Compound, System, Functional, Remark, Result
W substituting for Al at the (211) twin boundary in θ-CuAl2, one solute atom per 0.74 nm², DFT (r2SCAN), not checked against measurements, "Rice-Wang strengthening energy per solute atom (positive = strengthening, negative = embrittling), solute left at its as-cleaved site 1.81 eV; change in work of separation per unit area (solute left in its as-cleaved position) 0.39 J m⁻²; FS segregation energy of the solute from a substitutional site in bulk CuAl₂, solute remaining at the site exposed by cleavage (negative = bound) 0.99 eV"
"Sb replacing Si at the coincidence heterointerface of the tetragonal polymorph of MoSi₂, (110) face, and the Ta-terminated (0001) face of WC-prototype TaN", "solute coverage 1 atom per 0.71 nm², 4:9 coincidence cell, 0.1° rotation, TaN strained 2.8% and 2.5%", DFT (PBEsol), "the same calculation in r2SCAN missed its lab check; an idealized interface, with no sites tried inside the TaN; the conductor would break within itself first", "solute-induced change in the work of separation per solute atom in the Rice-Wang model, solute on the MoSi₂ side after fracture (negative = embrittling) -2.01 eV"
Co substitution for Si at the (101) TB in MnP-type NiSi, areal solute density 1/1.01 nm⁻², RPBE, not checked against measurements; the fracture surfaces are metastable, "Rice-Wang ΔW_sep per solute, most favorable free-surface site on either side of the fracture (< 0 embrittling) -0.78 eV"
Si substituting for Ni at the metastable form of the coincidence interface of NiAl(110) with N-terminated wurtzite AlN(0001̄), "solute coverage 1 atom per 0.93 nm², 8:11 coincidence cell, 12.4° rotation, AlN strained 3.7% and -2.7%", RPBE, "the same calculation in r2SCAN missed its lab check; an idealized interface, with no sites tried inside the AlN; the clean interface may be only metastable; the conductor would break within itself first; the fracture surfaces are metastable; includes a transfer of charge that parted faces wouldn't have", "solute-induced change in the work of separation per solute atom in the Rice-Wang model, solute on the AlN side after fracture (negative = embrittling) -3.26 eV"
"Nb at the Cu/TaN coincidence phase boundary, (111) plane of Cu against the Ta-terminated (0001) plane of WC-type TaN", "solute coverage 1 atom per 0.66 nm², 4:3 coincidence cell, 30° rotation, TaN strained -0.6% and -0.6%", DFT (PBEsol), "the same calculation in r2SCAN missed its lab check; an idealized interface, with no sites tried inside the TaN; the conductor would break within itself first", "Δ(2γ_int) per solute atom in the Rice-Wang model, solute on the Cu fracture surface (negative = embrittling) 0.61 eV"
Mg segregant at the N-terminated Rh(111)/TiN(111) coincidence interface, "solute coverage 1 atom per 1.00 nm², 16:13 coincidence cell, 13.9° rotation, TiN strained -0.4% and -0.4%", DFT (PBEsol), "the same calculation in r2SCAN missed its lab check; an idealized interface, with no sites tried inside the TiN", "solute-induced change in the work of separation per solute atom in the Rice-Wang model, solute on the TiN side after fracture (negative = embrittling) -0.96 eV"
S at the Ag Σ11 (113) symmetric tilt GB with [11̄0] tilt axis (fcc), areal solute density 1/0.70 nm⁻², DFT (r2SCAN), only its sign was checked against measurements, "Rice-Wang ΔW_sep per solute, most favorable free-surface site on either side of the fracture (< 0 embrittling) -1.26 eV; work of separation with solute minus that without, per area (solute at the most stable site of either fracture surface) -0.29 J m⁻²"
substitutional S on an Mo site at the coincidence interface between tetragonal MoSi₂(110) and Ru(0001), "Γ = 1/1.24 atoms/nm², 7:19 interface supercell, twisted by 4.2°, Ru lattice strained 1.6% and 1.3%", DFT (r2SCAN), "this method missed its lab check; an idealized interface, with no sites tried inside the Ru; the conductor would break within itself first", "Δ(2γ_int) per solute atom in the Rice-Wang model, solute on the Ru fracture surface (negative = embrittling) -3.70 eV; work of separation with solute minus that without, per area (solute on the Ru side of the fracture) -0.48 J m⁻²"
Mn replacing Si at the Σ3 (112)[11̄0] symmetrical tilt grain boundary in C1 CoSi₂, areal solute density 1/1.04 nm⁻², DFT (r2SCAN), not checked against measurements; the fracture surfaces are metastable, "Rice-Wang ΔW_sep per solute, most favorable free-surface site on either side of the fracture (< 0 embrittling) -0.44 eV; work of separation with solute minus that without, per area (solute at the most stable site of either fracture surface) -0.07 J m⁻²; free surface segregation energy E_seg (bulk CoSi₂ substitutional reference, solute in its lowest-energy site on either fracture surface, exothermic negative) -1.39 eV"
substitutional Mn on a Si site at the C54 TiSi₂(001)/bilayer graphene coincidence interface, "0.59 nm² of interface per solute atom, supercell of 1:4 surface unit cells, rotated 0.1°, graphene strain -2.8% and -3.4%, cell setting with a shortest and c longest", RPBE+D4, "the same calculation in r2SCAN missed its lab check; an idealized interface, with no sites tried inside the graphene; the fracture surfaces are metastable", "solute-induced change in the work of separation per solute atom in the Rice-Wang model, solute on the TiSi₂ side after fracture (negative = embrittling) 0.38 eV"
"grain-boundary Ge in bcc W, S3 (112)[11̄0] symmetric tilt boundary", areal solute density 1/0.74 nm⁻², DFT (PBEsol), only its sign in r2SCAN was checked against measurements, "Rice-Wang ΔW_sep per solute, most favorable free-surface site on either side of the fracture (< 0 embrittling) -2.22 eV"
N solute at the CSL-matched Cu(111)‖Mo(110) interface, "Γ = 1/1.11 atoms/nm², 10:8 interface supercell, twisted by 5.3°, Mo lattice strained 0.3% and -1.7%", RPBE, "the same calculation in r2SCAN missed its lab check; an idealized interface, with no sites tried inside the Mo; the conductor would break within itself first", "Δ(2γ_int) per solute atom in the Rice-Wang model, solute on the Cu fracture surface (negative = embrittling) 1.90 eV"